Computed values

Formula, Case, Functional, Remark, Result
gaseous AlCl2(iPr-amd), "name: dichloro(N,N'-diisopropylacetamidinato)aluminium", PBE0-D3(BJ)//ωB97X-D3(BJ), not checked against measurements, vertical ionization energy 8.20 eV; adiabatic ionization energy 7.90 eV
"In+Y co-substituted rocksalt AlN (cation-site fractions: 4.17% In, 4.17% Y)", "zero stress, one Al₄₄In₂Y₂N₄₈ special quasirandom structure (SQS)", r²SCAN, the same calculation in HSE06 missed its lab check, calculated band gap (counting any defect levels) 4.35 eV
InGaZnO4, "recoiling O atom, layered, Ga/Zn-ordered structure, axes b < a < c, bonded to 1 Ga and 3 In, 182-atom cell at 0 K, kicked about 3° off [-100], 28° from pointing at a bonded neighbour, on a line that passes 1.1 Å from the In atom 2.0 Å ahead", r2SCAN molecular dynamics, "may be off, as a trajectory didn't conserve energy well", farthest excursion of the struck atom (after a recoil of 20.6 eV) 2.79 Å; farthest excursion of the struck atom (after a recoil of 22.6 eV) 2.83 Å
a 2-atom Re cluster on bare C54-TiSi2(001), "lowest form found, unreacted with the surface", PBEsol, "the same calculation in r2SCAN+rVV10 missed its lab check; rests on an intact structure that is metastable against reacting with the surface; the thin slab distorts; the surface is metastable, as it has a lower form", energy per atom relative to the bulk metal 1.95 eV; binding energy per atom against free atoms (positive if bound) 6.84 eV